{"compound": "monoclinic SnGe8Si3", "space_group": "Cm, No. 8", "system": "neutral Ge-on-Si antisite defect (GeSi) (next to 3 Ge and 1 Si), periodic cell with 24 atoms", "method": "PBEsol", "remark": "doubtful: it relaxed to a cell whose proportions differ from the given one's by over 8%", "calculated gap between filled and empty levels [eV]": 0.000}
{"compound": "Sn5Ge3Si4", "space_group": "P3m1", "system": "N substituting for Ge (site 1 of 3), 1 in 9", "method": "r²SCAN", "calculated gap between filled and empty levels [eV]": 0.000}
{"compound": "triclinic Co2S25", "space_group": "P1, No. 1", "system": "middle dopant–dopant configuration", "method": "HSE06", "calculated gap between filled and empty levels [eV]": 1.101}
{"compound": "tetragonal Zr3GeO8", "space_group": "I-42m, No. 121", "system": "Ru dopant on a Zr site (RuZr) (8-fold site), 1 of 6 replaced", "method": "HSE06", "calculated gap between filled and empty levels [eV]": 2.410}
{"compound": "monoclinic Li2US3", "space_group": "C2/m, No. 12", "system": "neutral Li monovacancy (VLi) (site 3 of 3), periodic cell with 36 atoms", "method": "r²SCAN", "calculated gap between filled and empty levels [eV]": 0.000}
{"compound": "monoclinic In2Ga5As5Sb2", "space_group": "Cm, No. 8", "system": "neutral Ga monovacancy (VGa) (site 5 of 5), periodic cell with 42 atoms", "method": "r²SCAN", "calculated gap between filled and empty levels [eV]": 0.000}
{"compound": "orthorhombic In4NP3", "space_group": "Pmm2, No. 25", "system": "O dopant on a N site (ON), 1 of 4 replaced", "method": "HSE06", "calculated gap between filled and empty levels [eV]": 0.000}
{"compound": "monoclinic Ga6AlSb7", "space_group": "Cm, No. 8", "system": "Pb dopant on a Ga site (PbGa) (site 2 of 6), 1 of 18 replaced", "method": "r2SCAN+rVV10", "calculated gap between filled and empty levels [eV]": 0.000}
{"compound": "tetragonal CuGa3As2Se2", "space_group": "P-4m2, No. 115", "system": "Bi dopant on an As site (BiAs), 1 of 8 replaced", "method": "optB88-vdW", "calculated gap between filled and empty levels [eV]": 0.027}
{"compound": "rhombohedral Cu3P2O8", "space_group": "R3, No. 146", "system": "neutral H at an interstitial site (H_i), periodic cell with 26 atoms", "method": "PBE0", "remark": "not the ground state", "calculated gap between filled and empty levels [eV]": 0.000, "net spin moment of the cell [μB]": 5, "largest spin moment on one atom [μB]": 0.762}
{"compound": "orthorhombic BeSiN2", "space_group": "Pna21, No. 33", "system": "Re dopant on a Si site (ReSi), 1 of 8 replaced", "method": "DSH", "calculated gap between filled and empty levels [eV]": 2.860, "net spin moment of the cell [μB]": 1, "largest spin moment on one atom [μB]": 0.526}
{"compound": "orthorhombic AgCu2PS4", "space_group": "Pmn21, No. 31", "system": "Ir dopant on an Ag site (IrAg), 1 of 4 replaced", "method": "AM05", "calculated gap between filled and empty levels [eV]": 0.046}
{"compound": "CdHg3Zn3Te7", "space_group": "R3m", "system": "neutral Zn-on-Hg antisite (site 2 of 3), 42-atom cell", "method": "LDA", "calculated gap between filled and empty levels [eV]": 0.000}
{"compound": "monoclinic SrBi2O4", "space_group": "C2/m, No. 12", "system": "Pd dopant on a Bi site (PdBi) (site 2 of 2), 25% Pd substitution", "method": "HSE06", "calculated gap between filled and empty levels [eV]": 0.781, "net spin moment of the cell [μB]": 1, "largest spin moment on one atom [μB]": 0.406}
{"compound": "trigonal Hf2TiS4Se2", "space_group": "P-3m1, No. 164", "system": "Cl dopant on a S site (ClS) (next to 3 Ti), 25% Cl substitution", "method": "r2SCAN+D3(BJ)+SOC", "calculated gap between filled and empty levels [eV]": 0.000}
{"compound": "Ruddlesden-Popper Sr2TiO4", "space_group": "I4/mmm", "system": "Lu substituting for Sr, 1 in 10", "method": "DSH", "calculated gap between filled and empty levels [eV]": 0.000}